formula	symmetry	system	theory	result
tetragonal LiVN₂F₄	I4̄	-	r2SCAN	magnetization M 0.00 μB per atom
orthorhombic TaSn₂	Fddd	-	PBE	modulus of elasticity in shear 50 GPa; modulus of elasticity in tension 130 GPa
monoclinic CsCu₂F₇	P2/c	-	r2SCAN	mass per unit volume 4.61 g/cc; signed distance to the hull of all other phases (positive above) 12 meV/atom; atomization energy per atom 3.44 eV atom⁻¹
hexagonal EuAu₂	P6/mmm	-	PBE	cell volume per atom 24.4 A^3/atom
tetragonal Sr₂CrRuO₆	P4/mbm	-	r2SCAN	max. atomic moment 2.01 μ_B; magnetization 0.00 T; absolute spin polarisation at the Fermi level 0.0 %
monoclinic BaBe(BF₄)F₃	P2₁	start: r²SCAN	G₀W₀@r2SCAN	smallest vertical quasi-particle gap at the G₀W₀ level with an r²SCAN reference 13.03 eV; G₀W₀/r²SCAN gap difference E_g(direct) − E_g(fundamental) 0.15 eV
K2MoBr6	P4/mnc	-	r2SCAN+rVV10	max. AM spin splitting 0.04 eV; altermagnetic (AM) stabilisation energy ΔE = min(E_non-AM) − min(E_AM) 2.3 meV per magnetic atom
rhombohedral SnAs₂Te₄	R3̄m	-	r2SCAN+rVV10	mass per unit volume 6.35 g/cc; atomization energy per atom 2.86 eV atom⁻¹
PbMgB2O5	P-1	-	r2SCAN	ΔH_f -2.40 eV atom⁻¹
monoclinic Y₂Pt₃Zn	P2₁/m	-	r2SCAN	mass per unit volume 11.75 g/cc; signed distance to the hull of all other phases (positive above) 42 meV/atom; atomization energy per atom 5.57 eV atom⁻¹; electronic DOS g(E_F) 0.46 per eV per atom
orthorhombic CsCu₃TiS₄	C222₁	-	r2SCAN+rVV10	ΔH_f -0.99 eV atom⁻¹
rhombohedral BaSrPBr	R3m	-	r2SCAN	ΔH_f -1.83 eV atom⁻¹